Computed values

Task: estimate the optB86b-vdW result for VSi₂C₃ in Cm (remark: doubtful: it includes the strain energy of another functional's geometry).
Answer: energy measured from that of the Cmc21 ordering with an unlike-pair fraction of 44% 11.16 meV/atom